[GGA-PBEsol] monoclinic PtNiAl2 (P21), (100) surface plane, 14.2 Å film: specific surface energy = 1.80 J m⁻²
[r²SCAN] Ta2O5 (Cmmm), (010) surface, 19.4 Å film (remark: doubtful: it includes the strain energy of another functional's geometry): specific surface energy = 0.75 J m⁻²
[MACE-MPA-0 (machine-learned potential)] tetragonal Mg2PtAg (P4/mmm), (110) surface plane, 8.8 Å film: specific surface energy = 0.93 J m⁻²
[r²SCAN] hexagonal CoAg (P-6m2), (11-20) surface plane, 8.0 Å film (remark: doubtful: it includes the strain energy of another functional's geometry): specific surface energy = 1.18 J m⁻²
[GGA-PBEsol] monoclinic Bi2Sb2SeTe5 (Cm), (010) surface plane, 6.4 Å film: specific surface energy = 0.44 J m⁻²
[PET-OMAD-S (machine-learned potential)] rhombohedral MgZnO2 (R3m), (11-20) surface plane, 9.8 Å film: specific surface energy = 1.23 J m⁻²
[r²SCAN] monoclinic Sc3Al2N5 (C2/m), (100) surface plane, 4.4 Å film: specific surface energy = 3.54 J m⁻²
[optB88-vdW] IrPd2NiGe2 (P-4m2), (001) surface, 6.4 Å film (remark: doubtful: it includes the strain energy of another functional's geometry): specific surface energy = 1.34 J m⁻²
[GGA-PBE] orthorhombic Li2TaNbO6 (Amm2), (010) surface plane, 13.3 Å film: specific surface energy = 0.15 J m⁻²
[GGA-PBE] ε-Cu3Sn (Pmmn), (100) surface plane, 8.5 Å film (remark: doubtful: it includes the strain energy of another functional's geometry): specific surface energy = 0.76 J m⁻²
[PBE+D3] Ge2N2O (Cmc21), (010) surface, 5.8 Å film (remark: doubtful: it includes the strain energy of another functional's geometry): specific surface energy = 1.58 J m⁻²
[EAM (force field)] orthorhombic TiCoCuAl (Pmm2), (110) surface plane, 4.4 Å film: specific surface energy = 1.40 J m⁻²